Calculated properties

| crystal | symmetry | system | theory | result |
|---|---|---|---|---|
| SrCaAl2Si2O8F2 | C2 | biaxially strained by -2.25% in the (010) plane | PET-OMAD-S (machine-learned potential) | strain energy 9.375 meV atom⁻¹; direction-averaged in-plane stress σip (positive for tension) -6.227 GPa |
| PtCu3 | Pm-3m | -1.2% biaxial strain in the (001) plane | SevenNet-0 (machine-learned potential) | strain energy 1.995 meV atom⁻¹; direction-averaged in-plane stress σip (positive for tension) -2.142 GPa |
| In5PSb4 | R3m | +3% biaxial strain in the (0001) plane, other dimensions held | MACE-MPA-0 (machine-learned potential) | strain energy 18.81 meV atom⁻¹; direction-averaged in-plane stress σip (positive for tension) 2.765 GPa |
| YbHgSn | P63mc | +2% biaxial (0001) strain at constant perpendicular cell length | r2SCAN+SOC | strain energy 9.897 meV atom⁻¹; direction-averaged in-plane stress σip (positive for tension) 2.825 GPa |
| Heusler GdPd2In | - | +2% biaxial (001) strain at constant perpendicular cell length | PET-OMat-S (machine-learned potential) | strain energy 9.408 meV atom⁻¹; direction-averaged in-plane stress σip (positive for tension) 3.557 GPa |
| GeTe2 | Fdd2 | biaxially strained by -3% in the (001) plane | GGA-PBEsol | strain energy 6.910 meV atom⁻¹; direction-averaged in-plane stress σip (positive for tension) -1.064 GPa |
| InTaO4 | Cmmm | biaxially strained by +1.5% in the (001) plane | PET-OMAD-S+D3(BJ) (machine-learned potential) | strain energy 5.289 meV atom⁻¹; direction-averaged in-plane stress σip (positive for tension) 4.595 GPa |
| wurtzite GaN | P63mc | under +2.25% shear between [1-100] and [11-20] | r²SCAN | strain energy 2.066 meV atom⁻¹; σ_shear 2.591 GPa |
| NiPtCu8 | P4/m | biaxially strained by +1.6% in the (001) plane | GAM | strain energy 2.084 meV atom⁻¹; direction-averaged in-plane stress σip (positive for tension) 1.606 GPa |
| diamond (C) | - | biaxially strained by -1.2% in the (110) plane | MS0 | strain energy 7.138 meV atom⁻¹; direction-averaged in-plane stress σip (positive for tension) -16.55 GPa |
| Nb2ZnC | P63/mmc | biaxially strained by +2% in the (10-10) plane | PET-OMat-S (machine-learned potential) | strain energy 9.241 meV atom⁻¹; direction-averaged in-plane stress σip (positive for tension) 4.840 GPa |
| GaAlN2 | I-42d | -2.25% biaxial (001) strain at constant perpendicular cell length | r²SCAN | strain energy 16.86 meV atom⁻¹; direction-averaged in-plane stress σip (positive for tension) -11.18 GPa |
| ZnV2O6 | Amm2 | biaxially strained by +1% in the (001) plane | GGA-PBEsol | strain energy 1.451 meV atom⁻¹; direction-averaged in-plane stress σip (positive for tension) 1.574 GPa |
| Fr2LuAgBr6 | Fm-3m | -0.75% uniaxial strain along [110] | r2SCAN+D3(BJ)-ATM | strain energy 0.178 meV atom⁻¹; applied uniaxial stress (σ > 0 for tension) -0.222 GPa |
| CdHgZn2S4 | R3m | uniaxially strained by -4.5% along [11-20] | GGA-PBEsol | strain energy 9.132 meV atom⁻¹; applied uniaxial stress (σ > 0 for tension) -2.968 GPa |
| MoAs2 | C2/m | under uniaxial strain of +4.5% in the [001] direction, other dimensions fixed | MACE-MPA-0 (machine-learned potential) | strain energy 27.53 meV atom⁻¹; applied uniaxial stress (σ > 0 for tension) 10.83 GPa |